Computed values

formula  case  theory  remark  harmonic wavenumber [cm-1]
clean 2×1-reconstructed Si(001) surface  band of the symmetric Si-H stretch of SiH2 bonded to C and Si (one mode per cell) at the reacting site after the step Si2H6(g) → Si2H5* + H* (at the two atoms of one dimer (bare Si and bare C)), A_cell = 2.4 nm²  rev-vdW-DF2  the product may have lower forms  2100
OH-terminated amorphous SiO₂ (4.1 OH nm⁻²)  band of the antisymmetric Si-O stretch of O bonded to two Si (one mode per cell) at the reacting site after the step O-H* + SiMe3Cl → O-SiMe2Cl* + CH4, A_cell = 1.5 nm²  rev-vdW-DF2  such values missed their lab check in r2SCAN+rVV10; one small patch, and a learned potential made the glass; the product may have lower forms  1103